In-Zn-O in the amorphous phase (In:Zn at. ratio 1:2), O atom (bonded to 2 In and 2 Zn at 1.93 to 2.35 Å), non-defective cell, melt-quench realization 3 by LAK on r2SCAN geometries (remark: such values missed their lab check; a learned potential made the glass) -> ¹⁷O NMR quadrupolar coupling parameter C_Q 1.52 MHz
O_i near the a-Al₂O₃/1L-MoS₂ interface, 5.5 Å into the amorphous Al2O3 from interface 1, bonded to 2 Al + 1 O at charge +1, bonded to 3 Al at charge -2, Fermi level at the VBM of monolayer MoS2, against O2 molecules by HISS (remark: one site in one model; not checked against measurements) -> defect formation energy E_f for q = +1 0.30 eV, defect formation energy E_f for q = 0 0.49 eV